Computed values

Formula, Theory, r(Mo···C) of the scissile bond in the transition structure [Å], "ν‡ (magnitude of the imaginary frequency, fixed slab) [cm^-1]", Bader charge on the adsorbate in the transition state (net) [e], Zero-point energy contribution to the forward activation barrier [eV]
reaction Mo(CH2CHCH2)Cp(CO)2* → MoCp(CO)2* + CH2CHCH2* on Mo(111), rev-vdW-DF2, 2.65, 78, -2.31, -0.03